Calculated properties

PdSrO₃ (P6₃mc, No. 186) was studied in r²SCAN, where its formation enthalpy equals -1.59 eV/atom.
LaBr₂F (R3m, No. 160) was studied in r2SCAN+rVV10, where its formation enthalpy equals -3.06 eV/atom.
Within r²SCAN, YRh4O8 (R-3m) is found to have a formation enthalpy of -1.40 eV/atom.
Within r2SCAN+U, CeNi(PO4)2 (P-3m1) is found to have a formation enthalpy of -2.61 eV/atom.
Within r2SCAN+U, CrZnTlF₆ (P312, No. 149) is found to have a formation enthalpy of -2.67 eV/atom.
Within r²SCAN, BiAu₇Sr₂ (P4̄m2, No. 115) is found to have a formation enthalpy of -0.49 eV/atom.
zirconium tetraiodide (C2/c, No. 15) was studied in r2SCAN+rVV10, where its formation enthalpy equals -1.06 eV/atom. In experiments on ZrI4 (phase not stated), the formation enthalpy is -484.93 kJ/mol, or -1.0052 eV/atom (298 K).
RhNiMg₄ (P4/mmm, No. 123) was studied in r²SCAN, where its formation enthalpy equals -0.25 eV/atom.
PtTe (R3̄m, No. 166) was studied in r2SCAN+rVV10, where its formation enthalpy equals -0.33 eV/atom.
YRh4Ag (F-43m) was studied in r²SCAN, where its formation enthalpy equals -0.32 eV/atom.
InNb₄Ta₃ (P4/mmm, No. 123) was studied in r²SCAN, where its formation enthalpy equals 0.01 eV/atom.
Within r²SCAN, Ce6N5 (C2/m) is found to have a formation enthalpy of -1.51 eV/atom.
Within r²SCAN, Ti5W (P-62m) is found to have a formation enthalpy of 0.13 eV/atom.
Sn₂InYCl₈ (P1̄, No. 2) was studied in r2SCAN+rVV10, where its formation enthalpy equals -1.63 eV/atom.
AgVZr₂ (P4/mmm, No. 123) was studied in r²SCAN, where its formation enthalpy equals -0.02 eV/atom.
GaZn₂La₆ (Fmmm, No. 69) was studied in r²SCAN, where its formation enthalpy equals -0.31 eV/atom.
Within r²SCAN, Sn₂Pt₂Mg (Pmmn, No. 59) is found to have a formation enthalpy of -0.63 eV/atom.
GaRu₅Sc₄ (P4/mmm, No. 123) was studied in r²SCAN, where its formation enthalpy equals -0.52 eV/atom.
ZnAu₃La (Pnma, No. 62) was studied in r²SCAN, where its formation enthalpy equals -0.64 eV/atom.
Y3Au3Sb4 (I-43d) was studied in r²SCAN, where its formation enthalpy equals -0.93 eV/atom.
Within r²SCAN, cubic Laves phase Mn₂U is found to have a formation enthalpy of 0.05 eV/atom.
FeMg₃Si₂O₈ (P2₁/c, No. 14) was studied in r2SCAN+U, where its formation enthalpy equals -2.92 eV/atom.
CuLu₂CsS₄ (Cmcm, No. 63) was studied in r²SCAN, where its formation enthalpy equals -1.83 eV/atom.
Within r²SCAN, CuAu4Zn2Ge (R-3m) is found to have a formation enthalpy of -0.04 eV/atom.